Simulation summary

## GeSeTe [P3m1], sheet, 1 layer
rev-vdW-DF2 results
formation energy: 0.07 eV per atom

## ThCr2Si2-type GdIr2Si2(100), 8.1 Å slab
r²SCAN results
remark: not the ground state
calculated band gap: 0.00 eV

## Y4PtAl3 [Pmm2, No. 25], Ga at the Pt position, 1 of 4 replaced
vdW-DF3-opt1 results
density of states within about 0.4 eV of the Fermi level: 0.873 states/eV per atom

## CrGa2Sb2 [Ibam], (010) surface, 5.8 Å film
TASK results
calculated band gap: 0.00 eV

## TiIrCuAl6 [P4mm, No. 99], neutral Ti-on-Ir antisite defect, 36-atom cell, μi = μi(pure element)
GGA-PBEsol results
formation energy: 2.86 eV

## CoO2, Ru at the Co position in a sheet, 1 of 12 replaced
r²SCAN results
lattice constant a: 2.808 Å
height between the outermost atoms: 1.905 Å
mean distance from the doped site to its 6 nearest neighbours: 1.950 Å
change in area per atom: 2.313 %

## Ba2Ag2CoO2Se2 [I4/mmm], (100) surface, 4.0 Å film
DFT-LDA results
work function: 2.71 eV

## FeRhPd [P4/nmm, No. 129]
TM results
calculated band gap: 0.00 eV

## HfTi3C2N2 [R-3m], neutral O interstitial, 32-atom cell, from the pure elements
r²SCAN results
formation energy: 2.03 eV

## Ga5Al2PAs6 [I-4m2, No. 119], Te at the As position (site 2 of 3), 1 of 12 replaced
PBEsol+D3 results
remark: doubtful: it includes the strain energy of another functional's geometry
substitution energy: 1.01 eV

## NaLiTe [P4/nmm, No. 129]
WC results
remark: doubtful: it includes the strain energy of another functional's geometry
formation energy: -0.99 eV per atom

## CoSI [C2/m, No. 12]
PBEsol+DMFT results
largest lasting moment of a d shell in the paramagnet: 0.066 μB
largest instantaneous moment of a d shell: 1.327 μB

## ordered Sn0.6Ge0.4 [I-4m2, No. 119], neutral Sn monovacancy (site 1 of 3), 30-atom supercell
r²SCAN results
mean outward shift of the defect site's first shell of neighbours: -0.375 Å
largest shift of a host atom: 0.525 Å

## SnCl2 [C2/m, No. 12], neutral native Sn interstitial, 27-atom simulation cell, Cl-rich chemical potentials
MACE-MPA-0 (machine-learned potential) results
remark: doubtful: it includes the strain energy of another functional's geometry
formation energy: 5.12 eV

## Rb2RuCl4Br2(100) [I4/mmm, No. 139], 14.2 Å slab
GGA-PBEsol results
surface energy: 0.11 J/m²

## Y5ScAl4 [P4/mmm, No. 123]
r²SCAN results
density of states within about 0.2 eV of the Fermi level: 0.640 states/eV per atom